Sb2AsPO10 in C2
functional: revPBE+D3(BJ)
calculated band gap: 2.04 eV

SnHf3O8 in Amm2
functional: GGA-PBE
calculated band gap: 3.02 eV